Q: What does one-shot HSE06 on r2SCAN+rVV10 orbitals and geometries give for a free-standing (001) film of 10 cation layers cut from rutile (P42/mnm) TiO2 (2×2 cell, with 2 × (O replaced by 2 Cl) on each face per 84 Å² cell) (remark: not checked against measurements; these methods wrongly put other TiO2 phases below rutile)?
A: The ΔE vs. bulk rutile (P42/mnm) and free HCl, H$_2$O, 0 K is 182.5 meV per cation.